With HSE, we obtain for Hf3C2 (space group P-3m1) (with the lattice vectors of Sc3C2) a calculated band gap of 0.00 eV.

With HISS, we obtain for Zn2Cu3Sr (space group P6/mmm) a calculated band gap of 0.00 eV.